Computed values

BaCaSn2O6 (Pm); MACE-MPA-0 (machine-learned potential); volume 14.2 Å³ per atom